{"compound": "Hf substituting for Ru in amorphous Ru37Ta37N26", "system": "averaged over the different sites", "method": "RPBE on r2SCAN geometries", "remark": "not checked against measurements; a learned potential made the glass; some hops differ from the host atom's; only 1 site gave a value; sites were chosen for an easy hop of the host's atom", "solute–vacancy binding energy for an adjacent Ru vacancy (positive = attraction) [eV]": -0.20}
{"compound": "Ir(acac)(CO)2* → Ir(acac)(CO)* + CO* step on iridium (211) bearing 5.5 H per nm²", "system": "1.82 nm² cell, acac: acetylacetonate", "method": "r2SCAN+rVV10//rev-vdW-DF2", "remark": "the same calculation in rev-vdW-DF2 missed its lab check on clean surfaces' barriers", "apparent activation barrier, referenced to the gas-phase reactant [eV]": -3.56, "ETS(covered) − ETS(clean), both relative to the gas phase [eV]": 1.53}
{"compound": "MoBr4* + H* → MoBr3* + HBr* on Mo/Si-terminated tetragonal MoSi2(110)", "method": "rev-vdW-DF2", "remark": "this method puts whole depositions too far uphill", "reaction energy for separately adsorbed reactants and products [eV]": 1.61}
{"compound": "substitutional Sc at the Ti site 1.0 Å below the Si-terminated C54-TiSi2(111) surface", "system": "lattice constants ordered a < b < c", "method": "rev-vdW-DF2", "remark": "the clean surface is partly reconstructed", "signed vertical distance of Sc above the clean slab's top atoms [Å]": -0.73, "distance of Sc from the ideal lattice position [Å]": 0.24, "nearest Sc–Si separation [Å]": 2.57, "nearest Sc–Ti separation [Å]": 3.19, "net Bader charge of Sc [e]": 1.31, "largest shift in a host atom's position [Å]": 0.25}
{"compound": "diamond-cubic Ge", "space_group": "Fd-3m, #227", "system": "defect pair of a N substitutional and a C substitutional, net magnetization 1 μB (q = 0), 0 μB (q = -1)", "method": "HISS + one-dimensional multiphonon theory with HSE06 coupling", "remark": "other routes probably dominate; such values missed their lab check badly, and real capture can be far faster", "direct MPE electron capture cross section at room temperature (initial charge 0) [cm²]": 1.6e-16}
{"compound": "Mg at the Σ7 (111) twist grain boundary in fcc Cu", "system": "one solute atom per 1.16 nm²", "method": "RPBE", "remark": "the same calculation in r2SCAN missed its lab check", "E_seg at the most favorable segregation site, relative to a substitutional site in bulk Cu (negative if bound) [eV]": -0.17}
{"compound": "a-InGaO (In:Ga = 1:5)", "system": "Ga atom (neighbours O at 1.78, 1.83, 1.87 and 1.88 Å; nearest metal Ga at 2.98 Å; 7.32 Å from the defect) at an O vacancy holding one H (charge 0; as H on metal; the missing O was bonded to 3 Ga; nearest metals Ga at 1.9 Å, Ga at 1.9 Å, Ga at 2.5 Å, Ga at 3.3 Å and Ga at 3.5 Å)", "method": "LAK on r2SCAN geometries", "remark": "a learned potential made the glass; this form is never the stable one in HSE06", "s contribution to the local spin moment in the PAW sphere [electrons]": 0.003, "on-site p spin magnetisation within the PAW radius [electrons]": 0.004, "d component of the site-projected spin magnetisation (PAW sphere) [electrons]": 0.001}
{"compound": "N-incorporated SiO2 on the polar surfaces of 4H-SiC", "system": "Si atom (bonded to 1 H at 1.48 Å and 3 C at 1.87 to 1.88 Å; bonded to the added H; 0.8 Å into the 4H-SiC from the interface at the Si face (0001) of 4H-SiC) at interstitial H (charge -1; 0.7 Å into the amorphous SiO2 from the interface at the Si face (0001) of 4H-SiC) in a stack", "method": "HSE06 ΔSCF", "remark": "atoms' shifts narrowly missed their lab check; one small model of the interface; the frozen core made Si's shifts 12% too large in test molecules", "XPS binding-energy shift of Si 2p from the same atom's defect-free value [eV]": -0.64}
{"compound": "Au", "space_group": "Fm-3m", "system": "Ga on Au's site next to a vacancy of Au, in the lowest form on its migration path", "method": "r²SCAN", "remark": "a rival form or path lies close; the same calculation in PBEsol missed its lab check", "lowest eigenvalue of the elastic dipole tensor (positive for lattice expansion) [eV]": -9.3, "intermediate eigenvalue of the elastic dipole tensor (positive for lattice expansion) [eV]": -8.8, "maximum eigenvalue of the elastic dipole tensor Pij (positive = expansive) [eV]": -8.8}
{"compound": "the reaction SiH3CH3* → SiH2CH3* + H* on Co/Si-terminated CoSi(100) precovered with 1.9 (EtCp) per nm²", "system": "1.56 nm² cell", "method": "rev-vdW-DF2", "remark": "this method missed its lab check on clean surfaces' barriers; the clean surface's cell may differ in width", "ETS(covered) − ETS(clean), both relative to the gas phase [eV]": 0.00}
{"compound": "a-InZnO (In:Zn = 1:5)", "system": "Zn atom (neighbours O at 1.91, 1.94, 1.98 and 2.00 Å; nearest metal Zn at 2.87 Å; 5.08 Å from the defect) at an O vacancy with one H 2.0 Å away (charge 0; as H on metal; the missing O was bonded to 4 Zn; the metals nearest to the vacant site are Zn at 1.9 Å, Zn at 1.9 Å, Zn at 2.3 Å, Zn at 2.4 Å and Zn at 3.4 Å)", "method": "r²SCAN", "remark": "not checked against measurements; a learned potential made the glass; it may ionize in a larger cell; the isotropic part lacks core polarization; this form is never the stable one in HSE06", "⁶⁷Zn isotropic hf coupling [MHz]": 21.1, "⁶⁷Zn hyperfine principal value (smallest in magnitude) [MHz]": 19.5, "intermediate-magnitude principal value of the ⁶⁷Zn hyperfine tensor [MHz]": 20.3, "largest-magnitude principal value of the ⁶⁷Zn hyperfine tensor [MHz]": 23.6}
{"compound": "an extra Cl atom in amorphous Ti37Al27C36", "system": "in one cell, at the highest saddle of the easiest endless path, with nearby atoms Al 2.22, Al 2.26, Ti 2.35, Al 2.54 Å away, without zero-point energy", "method": "PBEsol on rescaled r2SCAN geometries", "remark": "not checked against measurements; the glass itself settled at a site, which makes this unsure; a most stable site has a host atom moved to another place, and a lower one may have been missed; for H in metallic glasses such barriers are mostly above the measured ones; a learned potential made the glass", "diffusion energy barrier [eV]": 2.79}
{"compound": "dimer-reconstructed Si(100)-(2×1) surface with each dimer atom capped by one Cl", "system": "etch step (*Si)2SiCl2 + Br(g) → (*Si)SiBrCl2 + *Si• (Br• breaking the Si-Si back bond; once the site has reacted with 1 Cl2), surface unit cell of 1.18 nm²", "method": "HSE06-D3(BJ)//r2SCAN+rVV10", "remark": "this method missed its lab check on barriers; includes the strain of a crowded layer; semilocal DFT tends to lower or remove radicals' barriers; the path was followed in a higher electronic state", "activation energy Ea, referenced to the adsorbed state [eV]": 0.19, "transition-state energy relative to the final state, ETS − EFS [eV]": 1.85}
{"compound": "step N2H4* → NH2NH* + H* on DMBD-precovered Ru(10-15) (1.2 DMBD/nm²)", "system": "1.69 nm² cell, dmbd: 2,3-dimethylbutadiene", "method": "harmonic transition-state theory on r2SCAN+rVV10//rev-vdW-DF2", "remark": "the same calculation in rev-vdW-DF2 missed its lab check on clean surfaces' barriers; any barrier to entering the layer is left out", "log10(reaction probability per collision from the gas) at 300 °C, site blocking by the layer ignored": 0.0}
{"compound": "clean bixbyite Y2O3(111) surface", "system": "surface O atom (bonded to H and 3 Y; 0.2 Å above the adsorbate-free surface's top heavy atom) beside reacted EtSH (split into C2H5S (on Y) and H (on O)), adsorbed at a surface density of 0.52 × 10¹⁴ per cm²", "method": "r2SCAN on r2SCAN+rVV10 geometries", "remark": "other products may be lower", "ground-state Bader charge of O [e]": -1.43, "Bader charge on O in the core-hole state, including the charge of the hole [e]": -0.86}
{"compound": "bare monoclinic HfO2(-111)", "system": "etch step F2(g) → F (on 1 Hf) + F (on 2 Hf), with the surface's O-Hf and O-O formed, and Hf-O parted (F2 breaking its F-F bond), 1.31 nm² cell", "method": "r2SCAN+rVV10", "remark": "not checked against measurements; other bonds change too", "reaction energy ΔEr from the isolated reactants to the product [eV]": -3.54}
{"compound": "rs-GaN with 6.25 cation% Mg and 2.08 cation% Mo", "system": "zero external stress, random alloy modelled by one Ga44Mg3MoN48 SQS", "method": "HSE06 on r2SCAN+rVV10 geometries", "remark": "this method missed its lab check", "calculated energy gap (counting any defect levels) [eV]": 2.08}
{"compound": "non-crystalline In–Ga–Zn oxide with [In]:[Ga]:[Zn] = 2:1:3", "system": "O atom (bonded to 4 Zn; 3.82 Å from the defect) at interstitial H (charge +1; as a hydroxyl; nearest metals In at 2.5 Å, In at 2.7 Å, In at 2.8 Å, Zn at 2.9 Å and Zn at 3.1 Å)", "method": "HSE06 on r2SCAN geometries", "remark": "such values missed their lab check; a learned potential made the glass", "NQCC C_Q for ¹⁷O [MHz]": 2.51}
{"compound": "beta-Ga2O3", "space_group": "C2/m", "system": "Cl on O's site next to Fe on Ga's site, in its lowest form at each charge", "method": "HSE", "remark": "the supercell may bias an open shell's anisotropy; not checked against measurements", "hydrostatic strain-induced shift in formation energy for charge state q = 0 at ΔV/V = -1.5% [meV]": 234, "hydrostatic strain-induced shift in formation energy for charge state q = 0 at ΔV/V = +1.5% [meV]": -229, "ΔE_form (-2% biaxial strain, (001) plane, q = 0) [meV]": 374, "ΔE_form (+2% biaxial strain, (001) plane, q = 0) [meV]": -358, "ΔE^f (q = 0, σ ∥ [100], ε = -1%) [meV]": 30, "ΔE^f (q = 0, σ ∥ [100], ε = +1%) [meV]": -29}
{"compound": "β-Si3N4", "space_group": "P63/m", "system": "Ti on Si's site next to a vacancy of N, on the N site with 3 Si neighbours at a mean 1.73 Å, net spin 0 μB at charge +3 and 1 μB at charge +2, in a metastable form at charge +2", "method": "DD-r2SCAN", "remark": "it has rearranged away from the named sites; one charge is never the lowest (negative U); such values missed their lab check", "vertical emission energy for radiative electron capture at charge state +3 [eV]": 4.57, "vertical electron photoionization energy of the defect in charge state +2 [eV]": 6.03, "vertical luminescence energy for valence-band hole capture, initial defect charge +2 [eV]": 0.92, "vertical photoionisation energy for hole release from charge state +3 [eV]": 2.38}
{"compound": "gas-phase dissociative electron attachment e⁻ + Htriaz → (CH3)2CHNHNNC(CH3)2⁻ + H", "system": "parent molecule: 1,3-diisopropyltriazene", "method": "CCSD(T)//ωB97X-D3(BJ)", "remark": "not checked against measurements", "Eth (thermochemical, 0 K) [eV]": 2.68}
{"compound": "a-GaZnO (Ga:Zn = 2:1)", "system": "O atom (bonded to 2 Ga and 1 Zn; to 2 Ga without the defect; 2.78 Å from the defect) at an O vacancy holding two H (charge 0; as two H on metals; the missing O was bonded to 2 Ga and 1 Zn; nearest metals Ga at 2.0 Å, Zn at 2.0 Å, Ga at 2.3 Å, Ga at 3.2 Å and Ga at 3.2 Å)", "method": "r²SCAN", "remark": "not checked against measurements; a learned potential made the glass; with the core hole its sign may differ", "initial-state oxygen 1s core-electron binding energy minus its mean value in the film without defects [eV]": 0.20, "O 1s BE shift (initial state only, same atom, defective minus pristine) [eV]": 0.85}
{"compound": "P42/nmc tetragonal HfO2:(La,H), La on 3.12% of cation sites, H on 1.56% of anion sites", "system": "zero external stress, random alloy modelled by one Hf31LaO63H SQS", "method": "r2SCAN+rVV10", "remark": "the tetragonal cell is distorted, and is tetragonal only on average; the cell is held, and may deform if free", "average Z*_Born(La) [e]": 4.22, "average Z*_Born(Hf) [e]": 5.24, "average Z*_Born(O) [e]": -2.63, "average Z*_Born(H) [e]": -0.96}
{"compound": "RuO2", "space_group": "P4_2/mnm, #136", "system": "N at a vacancy trap on the O sublattice, N coordinated by 3 Ru, vacancy formation energy included, N referenced to N2 gas and removed O to elemental O", "method": "RPBE on rescaled r2SCAN geometries", "remark": "not checked against measurements; run without spin, though r2SCAN would give the crystal moments", "solution energy E_sol excluding zero-point energy [eV]": 2.28, "heat of solution with the ZPE correction calculated in r2SCAN [eV]": 2.30}